Simulation summary

Within LDA, rock-salt MgO with 1 B for Mg and 1 Li for Mg in 16 formula units (lowest arrangement found, stress-free, space group Cm, pseudocubic axes a ≤ b ≤ c) (remark: the same calculation in PBEsol on the r2SCAN+rVV10 structure missed its lab check) is found to have an ε$_∞$ along a of 3.11, an optical dielectric constant along the b axis of 3.11 and an optical-frequency dielectric constant for E ∥ c of 3.12. A pair made of the H interstitial and Zr substituting for Ga in monoclinic gallium(III) oxide (most stable geometry for each charge state) was studied in DD-r2SCAN (remark: not checked against measurements), where its Ω$_{rel}$ at q = 0 equals 12.4 Å3, its formation energy sensitivity to equibiaxial tensile strain in the (001) plane for the defect with charge 0, ∂E$_{form}$/∂ε equals -262 meV/% and its formation energy change per unit tensile strain under [100] uniaxial stress, defect charge 0 equals -75 meV/%.